Calculated properties

r2SCAN meta-GGA run on ordered Ba0.5Sr0.5LaVO4 (Amm2) finished: DOS within ~0.4 eV of E_F = 0.240 states/eV per atom, spin polarisation near the Fermi level = 98.80 %, largest local spin magnetic moment μ_spin = 1.545 μ_B
r2SCAN meta-GGA run on NiAgCu2Al6 (P3m1), Mn substituting for Ni, 1 in 4 finished: DOS within ~0.4 eV of E_F = 0.219 states/eV per atom
r²SCAN+SOC run on Sc4ZrO (P-1), neutral vacant scandium site (14-fold site), periodic cell with 36 atoms finished: DOS within ~0.4 eV of E_F = 1.060 states/eV per atom
vdW-DF-cx run on NbNi2Si2 (I4/mmm) finished: DOS within ~0.4 eV of E_F = 0.589 states/eV per atom
HSE06 hybrid DFT run on ZrAuCu4 (F-43m), neutral vacant gold site, periodic cell with 24 atoms finished: DOS within ~0.4 eV of E_F = 0.372 states/eV per atom
r²SCAN+rVV10 run on Ni4AuAgIn6 (P2/m), neutral Ni vacancy (site 2 of 4), 36-atom cell finished: DOS within ~0.4 eV of E_F = 0.445 states/eV per atom
r²SCAN+D3(BJ) run on RhSi2 (Cmce), neutral vacant silicon site (4-fold site), periodic cell with 48 atoms finished: DOS within ~0.4 eV of E_F = 0.314 states/eV per atom
r²SCAN+SOC run on CaYIrZn (C2) finished: DOS within ~0.4 eV of E_F = 0.605 states/eV per atom
HISS run on Ta3RuSe8 (Cm), bismuth substitutional on selenium (site 3 of 4), substituted fraction x = 1/16 (remark: doubtful: the cells may differ in a second way, such as a distortion that only some of them made, so their differences needn't come from the stated change) finished: DOS within ~0.4 eV of E_F = 0.187 states/eV per atom
DFT (PBEsol) run on ZrCu5 (P6/mmm), tantalum substitutional on zirconium, substituted fraction x = 1/6 finished: DOS within ~0.4 eV of E_F = 0.697 states/eV per atom
SCAN run on MgY2S3 (P-3m1), neutral yttrium interstitial, periodic cell with 24 atoms finished: DOS within ~0.4 eV of E_F = 0.358 states/eV per atom
HSE06 hybrid DFT run on Ti11SbAl4C8 (Aem2), far configuration finished: DOS within ~0.4 eV of E_F = 0.260 states/eV per atom
r2SCAN meta-GGA run on La6SnBi (P4/mmm), indium substitutional on tin, substituted fraction x = 1/4 finished: DOS within ~0.4 eV of E_F = 1.192 states/eV per atom
optPBE-vdW run on TaNb2MoC2 (P3m1), N substituting for C (next to 6 Nb), 1 in 8 finished: DOS within ~0.4 eV of E_F = 0.402 states/eV per atom
r2SCAN meta-GGA run on RuPt9Pd2 (P4/mmm), aluminum substitutional on platinum (site 1 of 4), substituted fraction x = 1/18 finished: DOS within ~0.4 eV of E_F = 1.186 states/eV per atom
r2SCAN meta-GGA run on Pd3In (Pm-3m) finished: DOS within ~0.4 eV of E_F = 0.703 states/eV per atom